Calculated properties

* NH3 adsorbed on a (321) molybdenum surface already carrying 1.8 acetylacetonate groups per square nanometer, 1.67 nm² cell, acac: acetylacetonate: rev-vdW-DF2 (remark: the layer has a lower arrangement that the search missed) minimum adsorbate–surface N–Mo distance 2.29 Å, N-H bond length of the adsorbed species 1.03 Å
* SiFN(CH3)2 on (110)-oriented tetragonal MoSi2 with a mixed Mo/Si terminating layer: rev-vdW-DF2 minimum adsorbate–surface N–Mo distance 2.36 Å, shortest silicon-silicon bond from adsorbate to surface 2.29 Å, minimum adsorbate–surface Si–Mo distance 2.87 Å, C-N bond length of the adsorbed species 1.48 Å, N-Si bond length of the adsorbed species 1.82 Å, Si-F bond length of the adsorbed species 1.63 Å